Simulation summary

Compound  System  Method  Remark  Removal energy of the most easily removed site found, with surface species providing any ligands [eV]
fluorinated monoclinic HfO2(001), with 7.6 bridging F per nm², after adsorbing 5.7 HF per nm²  removal of one surface atom as H2O(g), 1.05 nm² cell  rev-vdW-DF2//r2SCAN+rVV10  not checked against measurements; a rebuilt layer, which a real surface needn't reach; an upper bound; the starting surface has a lower form  0.96
initially unpassivated rhodium (111) surface with fluorine adsorbed to an areal density of 12.1 atoms/nm²  removal of one surface atom as Rh(g), 0.75 nm² cell  RPBE//r2SCAN+rVV10  not checked against measurements; a rebuilt layer, which a real surface needn't reach; an upper bound; r2SCAN+rVV10's magnetism here may be an artefact  5.05
Si₀.₅Ge₀.₅(100) p(2×2) buckled-dimer surface with 6.5 H atoms nm⁻² adsorbed on the initially clean surface  removal of one surface atom as GeH4(g), 1.23 nm² cell  RPBE//r2SCAN+rVV10  not checked against measurements; an upper bound; one random arrangement of the alloy  3.92
NH₂/H-terminated AlN(101̄0) (NH₂ on every top Al, H on every top N) with 8.6 HCl nm⁻² adsorbed  removal of one surface atom as AlCl3(g), 0.93 nm² cell  r2SCAN+rVV10  not checked against measurements; a rebuilt layer, which a real surface needn't reach; an upper bound  3.92
initially bare NiSi(010), in the setting Pnma, whose b is the shortest axis, after adsorbing 28.3 O per nm²  removal of one surface atom as NiO(g), 1.13 nm² cell  RPBE//r2SCAN+rVV10  not checked against measurements; a rebuilt layer, which a real surface needn't reach; an upper bound; r2SCAN+rVV10's magnetism here may be an artefact; the starting surface has a lower form  6.40
previously adsorbate-free (110) face of GaAs loaded with 2.2 HBr per square nanometer  removal of one surface atom as AsBr3(g), 1.35 nm² cell  HSE06//r2SCAN+rVV10  not checked against measurements; an upper bound  5.51
HBr-modified α-Al₂O₃(11̄02) (4.1 molecules/nm² adsorbed on the bare surface)  removal of one surface atom as H2O(g), 1.22 nm² cell  rev-vdW-DF2//r2SCAN+rVV10  not checked against measurements; an upper bound  3.05
O-adsorbed InP(110) (θ = 2.0 O/nm², initially adsorbate-free surface)  removal of one surface atom as In(g), 1.47 nm² cell  rev-vdW-DF2//r2SCAN+rVV10  not checked against measurements; a rebuilt layer, which a real surface needn't reach; an upper bound  4.69
initially bare NbN(100), after replacing 5.2 N per nm² by 3 F each  removal of one surface atom as NF3(g), 0.78 nm² cell  r2SCAN+rVV10  not checked against measurements; a rebuilt layer, which a real surface needn't reach; an upper bound; the slab may be too thin  14.42
initially unpassivated tungsten (110) surface with bromine adsorbed to an areal density of 3.5 atoms/nm²  removal of one surface atom as W(g), 0.85 nm² cell  RPBE//r2SCAN+rVV10  not checked against measurements; an upper bound  8.70
initially bare Ta(110), after adsorbing 13.0 Cl per nm²  removal of one surface atom as TaCl5(g), 0.92 nm² cell  r2SCAN+rVV10  not checked against measurements; an upper bound  2.83
Ge(100)-(2×1), with one H on each dimer atom, after replacing 6.3 H per nm² by Br  removal of one surface atom as GeBr2(g), 1.28 nm² cell  RPBE//r2SCAN+rVV10  not checked against measurements; an upper bound  1.63
initially bare rutile SnO2(110), after adsorbing 2.3 HBr per nm²  removal of one surface atom as H2O(g), 1.29 nm² cell  RPBE//r2SCAN+rVV10  not checked against measurements; an upper bound; sensitive to the slab's thickness  2.69
initially bare Si(111), with adatoms and rest atoms (2×2), after adsorbing 10.4 I per nm²  removal of one surface atom as SiI3(g), 1.53 nm² cell  r2SCAN+rVV10  not checked against measurements; a rebuilt layer, which a real surface needn't reach; an upper bound  0.69
initially bare Ir(100), after adsorbing 13.6 O per nm²  removal of one surface atom as IrO3(g), 1.18 nm² cell  rev-vdW-DF2//r2SCAN+rVV10  not checked against measurements; an upper bound  4.09
initially unpassivated niobium (110) surface with fluorine adsorbed to an areal density of 4.3 atoms/nm²  removal of one surface atom as NbF3(g), 0.92 nm² cell  r2SCAN+rVV10  not checked against measurements; an upper bound  7.62
initially bare 4H-SiC(11-20), after adsorbing 7.5 HCl per nm²  removal of one surface atom as SiCl(g), 1.07 nm² cell  RPBE//r2SCAN+rVV10  not checked against measurements; an upper bound  6.77
initially bare GaN(101̄0) after substitution of 2.0 N per nm², each by 3 F  removal of one surface atom as GaF3(g), 0.99 nm² cell  rev-vdW-DF2//r2SCAN+rVV10  not checked against measurements; an upper bound  3.84
rutile GeO₂ with 1.9 substitutions per nm² (2 Br for one O) on its originally clean (110) facet  removal of one surface atom as GeBr4(g), 1.07 nm² cell  rev-vdW-DF2//r2SCAN+rVV10  not checked against measurements; an upper bound; sensitive to the slab's thickness  2.27
H-terminated diamond(100)-(2×1), one H per dimer atom, after adsorption of 2.0 HF per nm²  removal of one surface atom as CH2(g), 1.01 nm² cell  RPBE//r2SCAN+rVV10  not checked against measurements; a rebuilt layer, which a real surface needn't reach; an upper bound  5.05
initially unpassivated aluminum (100) surface with nitrogen adsorbed to an areal density of 12.6 atoms/nm²  removal of one surface atom as Al(g), 1.27 nm² cell  r2SCAN+rVV10  not checked against measurements; a rebuilt layer, which a real surface needn't reach; an upper bound  3.71
I-adsorbed ZrN(100) (θ = 9.5 I/nm², initially adsorbate-free surface)  removal of one surface atom as ZrI(g), 0.84 nm² cell  rev-vdW-DF2//r2SCAN+rVV10  not checked against measurements; an upper bound  7.58
C54-TiSi₂(001), restructured from the clean surface, after adsorbing 23.0 O per nm²  removal of one surface atom as SiO(g), 1.57 nm² cell  r2SCAN+rVV10  not checked against measurements; a rebuilt layer, which a real surface needn't reach; an upper bound  5.87
hydroxylated MgO(111), with 13.1 bridging OH per nm², after replacing 9.8 OH per nm² by Br  removal of one surface atom as MgBr2(g), 0.92 nm² cell  HSE06//r2SCAN+rVV10  not checked against measurements; a rebuilt layer, which a real surface needn't reach; an upper bound  1.47
initially unpassivated palladium (111) surface with oxygen adsorbed to an areal density of 7.6 atoms/nm²  removal of one surface atom as PdO(g), 0.79 nm² cell  rev-vdW-DF2//r2SCAN+rVV10  not checked against measurements; a rebuilt layer, which a real surface needn't reach; an upper bound; its electronic state is in doubt; r2SCAN+rVV10's magnetism here may be an artefact  4.73
initially bare amorphous InGaZnO4, after adsorbing 6.0 HBr per nm²  removal of one surface atom as InBr3(g), 1.16 nm² cell  r2SCAN+rVV10  not checked against measurements; a rebuilt layer, which a real surface needn't reach; an upper bound; one patch of a glass that a learned potential made  4.85
initially bare hexagonal La2O3(0001), after adsorbing 5.8 HBr per nm²  removal of one surface atom as LaBr3(g), 1.20 nm² cell  HSE06//r2SCAN+rVV10  not checked against measurements; a rebuilt layer, which a real surface needn't reach; an upper bound  4.32
initially unpassivated gold (111) surface with chlorine adsorbed to an areal density of 4.6 atoms/nm²  removal of one surface atom as AuCl(g), 0.87 nm² cell  r2SCAN+rVV10  not checked against measurements; an upper bound  3.68
bare (100) facet of HfN  removal of one surface atom as Hf(g), 0.81 nm² cell  rev-vdW-DF2//r2SCAN+rVV10  not checked against measurements; an upper bound  8.72
initially unpassivated ruthenium (0001) surface with iodine adsorbed to an areal density of 11.9 atoms/nm²  removal of one surface atom as RuI3(g), 0.76 nm² cell  RPBE//r2SCAN+rVV10  not checked against measurements; a rebuilt layer, which a real surface needn't reach; an upper bound  0.34
hydroxylated m-ZrO₂(001) (7.5 bridging OH/nm²) after adsorption of 7.5 HF/nm²  removal of one surface atom as ZrF4(g), 1.07 nm² cell  HSE06//r2SCAN+rVV10  not checked against measurements; a rebuilt layer, which a real surface needn't reach; an upper bound  4.10
Si–Co–Si-terminated CoSi₂(111) dosed from the pristine state to 0.9 adsorbed S per nm²  removal of one surface atom as SiS(g), 1.10 nm² cell  r2SCAN+rVV10  not checked against measurements; an upper bound  4.39